Task: estimate the r2SCAN+rVV10 result for a substrate-free HfO2 film with a thickness of 5 cation layers, cut parallel to the (111) plane of the polar Pca21 crystal (top and bottom surfaces each with 6 adsorbed H2O per 45 Å² cell, polar direction c) (remark: not checked against measurements; includes the effect of the field from its faces' net charge).
Answer: excess normal force per unit width per face along the 7.11 Å cell edge (positive in tension) -1.27 N/m, excess in-plane normal force per unit width per face perpendicular to the 7.11 Å cell edge (positive in tension) -0.31 N/m and absolute off-diagonal in-plane component of the excess stress tensor per face, with one axis along the 7.11 Å cell edge 0.25 N/m